crystal, case, functional, remark, "effective barrier for the overall process, ZPE not included [eV]"
O diffusion toward the surface at the Si-terminated (021) face of C49-phase TiSi2, "axes a < c < b, the most weakly bound atom of an adsorbed layer of 4.9 O atoms/nm² (4 per cell), with the others left on the surface, from its most stable site up to 2.37 Å deep to that on the surface", r2SCAN+rVV10 on rescaled rev-vdW-DF2 geometries, not checked against measurements; the real surface would probably be partly covered by its own adatoms, 0.29